Computed values

* HfZrTi3N5 (space group #160), C incorporated on the N sublattice (C_N) (site 3 of 5), 5% C-doped: PBEsol density of states N(E) averaged over approximately E_F ± 0.4 eV 0.358 states/eV per atom
* Y8As3Te4Se (space group #166), neutral Te vacancy defect (Vac_Te) (site 2 of 2), calculated in a cell of 32 atoms: PBEsol density of states N(E) averaged over approximately E_F ± 0.4 eV 0.413 states/eV per atom
* YMnPt6 (space group #123), neutral Mn vacancy defect (Vac_Mn), calculated in a cell of 32 atoms: HSE06 density of states N(E) averaged over approximately E_F ± 0.4 eV 0.559 states/eV per atom, DOS spin polarization near E_F 3.14 %, net magnetic moment of the simulation cell (spin only) 17.03 μB, largest single-site spin moment (m_max) 4.374 μB
* RhNiSi2 (space group #99), Sb incorporated on the Si sublattice (Sb_Si) (next to 4 Ni, 2 Rh and 4 Si), site fraction 1/16: r2SCAN density of states N(E) averaged over approximately E_F ± 0.4 eV 0.311 states/eV per atom
* NbPd2Al (space group #123), Ge incorporated on the Al sublattice (Ge_Al), site fraction 1/8: MS-B86bl (remark: doubtful: the average over energy may be far from the value at the Fermi level itself, and can even change the other way) density of states N(E) averaged over approximately E_F ± 0.4 eV 0.613 states/eV per atom
* BaMgAu (space group P-6m2): LDA density of states N(E) averaged over approximately E_F ± 0.4 eV 0.694 states/eV per atom
* Au2Ag (space group #139), Pt incorporated on the Ag sublattice (Pt_Ag), site fraction 1/9: PBEsol (remark: doubtful) density of states N(E) averaged over approximately E_F ± 0.4 eV 0.244 states/eV per atom
* Cr7Se8 (space group #12), neutral Se vacancy defect (Vac_Se) (site 2 of 3), calculated in a cell of 30 atoms: LDA density of states N(E) averaged over approximately E_F ± 0.4 eV 0.575 states/eV per atom, DOS spin polarization near E_F 5.14 %, net magnetic moment of the simulation cell (spin only) 8.114 μB, largest single-site spin moment (m_max) 3.739 μB
* Y2Ni4Ga3Si (space group #115), neutral Y vacancy defect (Vac_Y), calculated in a cell of 30 atoms: r²SCAN+rVV10 density of states N(E) averaged over approximately E_F ± 0.4 eV 0.594 states/eV per atom
* Ni6PtGe4 (space group P3m1): rMS-RPBEl density of states N(E) averaged over approximately E_F ± 0.4 eV 0.579 states/eV per atom
* V6MoAl (space group Pm-3), neutral Al vacancy, 32-atom cell: r2SCAN density of states N(E) averaged over approximately E_F ± 0.4 eV 1.179 states/eV per atom
* CaSb3 (space group #12), neutral Ca-on-Sb antisite defect (Ca_Sb) (3-fold site), calculated in a cell of 32 atoms: PBEsol density of states N(E) averaged over approximately E_F ± 0.4 eV 0.342 states/eV per atom